Calculated properties

compound, symmetry, method, bulk modulus K [GPa]
Al₂CdIr₂₁, Immm, PET-MAD-S 1.6 (machine-learned potential), 256